At the DFT-r2SCAN level, Li3ScF6 (P321) shows a ρ of 2.90 g/cm3, a formation energy ΔEcp relative to the most competing phases of 29 meV atom⁻¹ and a cohesive energy (E_coh) of 4.99 eV per atom.
According to DFT-HSE06, K2Pd(CN)4 (potassium tetracyanopalladate(II)) (P2_1/c) (remark: without LO-TO splitting) has a highest-frequency Γ mode without LO–TO splitting of 2263 cm⁻¹.
According to r2SCAN+rVV10, from the optical spectrum, Pd6TlTe2 (I4mm) has a plasma frequency of the conduction electrons of 3.08 eV.
At the r2SCAN+D4 level, SbOCl (antimony oxychloride) (P2_1/m) shows a ρ of 4.28 g/cm3 and a formation energy ΔEcp relative to the most competing phases of 22 meV atom⁻¹. Experimentally, SbOCl (P21/c) has a density of 4.31 g/cm³ (directly measured density).